Calculated properties

formula	method	remark	bulk static dielectric constant of the film material along the film normal	high-frequency relative permittivity ε∞ of the film's bulk crystal along the interface normal
R-3m YOF(0001)/Fm-3m HfN(100) stack	r2SCAN+rVV10	this method missed its lab check	11.3	3.11
Pmc21 AlGaN2(100) on P-6m2 WC(11-20)	r2SCAN+rVV10	this method missed its lab check	8.63	4.74
P4_12_12 SiO2(101)/P-6m2 WC(11-20) stack	r2SCAN+rVV10	this method missed its lab check	4.01	2.25
Fm-3m ZrO2(111) (distorted by relaxation)/I4_1/amd Mo2N(001) stack	r2SCAN+rVV10	this method missed its lab check	37.8	5.33